DFT results

Task: estimate the RPA@r2SCAN result for LiCN [Pmmn] (remark: doubtful: it includes the strain energy of another functional's geometry).
Answer: ΔHf -0.34 eV/atom
In the lab, LiCN (Pnma) shows a formation enthalpy of -121 kJ/mol.

Task: estimate the r2SCAN+D4 result for C7H6N4S3 [P-1] (remark: doubtful: it includes the strain energy of another functional's geometry).
Answer: ΔHf 0.06 eV/atom

Task: estimate the PET-MAD-S 1.6 (machine-learned potential) result for InRuNbSc [P4mm].
Answer: ΔHf -0.38 eV/atom

Task: estimate the PET-MAD-S 1.6 (machine-learned potential) result for TiCs₂ClBr₅ [I4mm].
Answer: ΔHf -1.93 eV/atom

Task: estimate the r²SCAN result for Ta₂HgO₆ [P4₂/mnm].
Answer: ΔHf -2.48 eV/atom

Q: What does HSE give for SnAl2GeP4 [Amm2] (Amm2 order with 100% unlike pairs) (remark: doubtful: it includes the strain energy of another functional's geometry)?
A: The ΔHf is -0.19 eV/atom.

Q: What does GAM give for CuCaCl₆ [R3̄] (remark: doubtful: it includes the strain energy of another functional's geometry)?
A: The ΔHf is -0.75 eV/atom.

Task: estimate the r²SCAN result for AmCl₂ [P2₁/c].
Answer: ΔHf -2.51 eV/atom

Task: estimate the r²SCAN result for AuPtBa₄ [C2/m].
Answer: ΔHf -0.65 eV/atom

Q: What does LDA give for PtPdB [Cm] (remark: doubtful: it includes the strain energy of another functional's geometry)?
A: The ΔHf is -0.26 eV/atom.

Q: What does GGA-PBEsol give for Cd₃Ag₂Au₄ [C2/m]?
A: The ΔHf is -0.11 eV/atom.

Q: What does HSE give for AuAgNi₆ [P4/mmm] (ferromagnetic) (remark: doubtful: the cell isn't fully relaxed)?
A: The ΔHf is 0.08 eV/atom.

Q: What does HSE give for Mo₄Ti₃Nb₂ [P3̄m1]?
A: The ΔHf is -0.08 eV/atom.

Q: What does HSE give for HfMgO₃ [R3̄] (remark: doubtful: it includes the strain energy of another functional's geometry)?
A: The ΔHf is -3.34 eV/atom.

Task: estimate the r²SCAN result for Pt₉Co₂Mn [P4/mmm].
Answer: ΔHf -0.27 eV/atom

Q: What does RPA@r2SCAN give for TlCuSe [P63/mmc] (remark: doubtful: it includes the strain energy of another functional's geometry)?
A: The ΔHf is -0.35 eV/atom.
In the lab, TlCuSe (P4/nmm) shows a formation enthalpy of -81.37 kJ/mol (298 K, EMF).